Simulation summary

Compound, Symmetry, Method, Shear elastic modulus [GPa], Modulus of elasticity in tension [GPa]
LiHgI₃, "Cmc2₁, No. 36", r²SCAN+rVV10, 6, 17
Zr₆PdZn, "Pm3̄, No. 200", r2SCAN, 29, 81
AgSn₂Se₃, "Immm, No. 71", r²SCAN+rVV10, 24, 65
C49 hafnium digermanide, -, r2SCAN, 75, 187
kesterite-type CZGeS, -, r²SCAN+rVV10, 37, 98
NbBO4, I41/amd, r2SCAN, 158, 399
Ba₃Se₂S, "P3̄m1, No. 164", r²SCAN+rVV10, 24, 62
Ga₂MoO₆, "P4₂/mnm, No. 136", r2SCAN, 104, 269